First-principles data

When ReB2 (space group R-3m) (+1.6% biaxial strain in the (10-10) plane, other dimensions held) is calculated with GGA-PBEsol (remark: without LO-TO splitting), the highest optical phonon frequency at Γ is 852 cm^-1.
We ran EAM (force field) on AuCu2Pd5 (space group I4/mmm, tetragonal) (remark: without LO-TO splitting) and found that its highest optical phonon frequency at Γ is 222 cm^-1.
We ran AM05 on Pt3W (space group Pm-3m, cubic) (remark: without LO-TO splitting) and found that its highest optical phonon frequency at Γ is 163 cm^-1.
We ran PET-OMat-S (machine-learned potential) on AsGaIn2Sb2 (space group P-4m2, tetragonal) (remark: without LO-TO splitting) and found that its highest optical phonon frequency at Γ is 206 cm^-1.
We ran r²SCAN+D3(BJ)-ATM on FrGaO2 (space group I-42d) (remark: without LO-TO splitting) and found that its highest optical phonon frequency at Γ is 828 cm^-1.
When CoGe2I6 (space group C2/m) is calculated with r²SCAN+rVV10 (remark: without LO-TO splitting), the highest optical phonon frequency at Γ is 178 cm^-1.
We ran GGA-PBEsol on MgLaNi2Bi2 (space group P-3m1) (remark: without LO-TO splitting) and found that its highest optical phonon frequency at Γ is 229 cm^-1.
We ran Stillinger-Weber (force field) on Cd3HgTe6Zn2 (space group Cm, monoclinic) (+2% biaxial strain parallel to (100)) (remark: without LO-TO splitting) and found that its highest optical phonon frequency at Γ is 257 cm^-1.
When MoNb5 (space group P4/mmm, tetragonal) is calculated with GGA-PBEsol (remark: without LO-TO splitting), the highest optical phonon frequency at Γ is 239 cm^-1.
We ran EAM (force field) on Cu2Ni (space group I4/mmm, tetragonal) (remark: without LO-TO splitting) and found that its highest optical phonon frequency at Γ is 254 cm^-1.
We ran GGA-PBEsol on MgO8P2Sn (space group C2/m, monoclinic) (remark: without LO-TO splitting) and found that its highest optical phonon frequency at Γ is 1216 cm^-1.
When ordered InP0.8Sb0.2 (space group Cm, monoclinic) (under uniaxial strain of +3% in the [100] direction) is calculated with GFN1-xTB (tight binding) (remark: without LO-TO splitting), the highest optical phonon frequency at Γ is 332 cm^-1.
When AlGa3P2Sb2 (space group R3m, rhombohedral) is calculated with PET-OMat-S (machine-learned potential) (remark: without LO-TO splitting), the highest optical phonon frequency at Γ is 410 cm^-1.
We ran r²SCAN on Ni3PtAl4 (space group Pmmm) (on the lattice of Ru3PtAl4) (remark: without LO-TO splitting) and found that its highest optical phonon frequency at Γ is 310 cm^-1.
When MgZn3S3Se (space group R3m) is calculated with GGA-PBEsol (remark: without LO-TO splitting), the highest optical phonon frequency at Γ is 376 cm^-1.
We ran r²SCAN+D3(BJ) on Ba4Hf3O10 (space group I4/mmm, tetragonal) (pressurized to 4 GPa) (remark: without LO-TO splitting) and found that its highest optical phonon frequency at Γ is 745 cm^-1.
We ran rVV10 on CsH2I (space group Pmmn) (remark: without LO-TO splitting) and found that its highest optical phonon frequency at Γ is 4210 cm^-1.
We ran BEEF-vdW on STeW (space group R3m, rhombohedral) (remark: without LO-TO splitting) and found that its highest optical phonon frequency at Γ is 383 cm^-1.
We ran HSE on Ir2MgSc3 (space group P4/mmm, tetragonal) (remark: without LO-TO splitting) and found that its highest optical phonon frequency at Γ is 340 cm^-1.
When ordered Cs0.75Rb0.25Br (space group Cmmm, orthorhombic) ([001] axis strained by +3%, remaining dimensions unchanged) is calculated with r²SCAN (remark: without LO-TO splitting), the highest optical phonon frequency at Γ is 85 cm^-1.
When TiPdAu (space group I4mm) (-1.5% biaxial strain in the (110) plane, other dimensions held) is calculated with GGA-PBEsol (remark: without LO-TO splitting), the highest optical phonon frequency at Γ is 235 cm^-1.
When GeSc2Te (space group P63/mmc, hexagonal) (under uniaxial strain of +1.2% in the [11-20] direction) is calculated with GGA-PBEsol (remark: without LO-TO splitting), the highest optical phonon frequency at Γ is 262 cm^-1.
We ran r²SCAN on Au4K4SSe2Te (space group Imm2, orthorhombic) (remark: without LO-TO splitting) and found that its highest optical phonon frequency at Γ is 323 cm^-1.
We ran r²SCAN+D3(BJ) on BrCsF3OTa (space group P1, triclinic) (remark: without LO-TO splitting) and found that its highest optical phonon frequency at Γ is 632 cm^-1.